{"compound": "ordered Ge0.75Si0.25", "space_group": "P-1, #2", "method": "r²SCAN", "lattice constant a [Å]": 3.966, "lattice constant b [Å]": 6.864, "lattice constant c [Å]": 6.868}
{"compound": "GaAlAs2", "space_group": "Pmn21", "system": "Si substituting for Al, 1 in 8", "method": "PBE", "lattice constant a [Å]": 4.064, "lattice constant b [Å]": 7.032, "lattice constant c [Å]": 6.669, "mean distance from the doped site to its 4 nearest neighbours [Å]": 2.436, "change in volume per atom [%]": 0.173}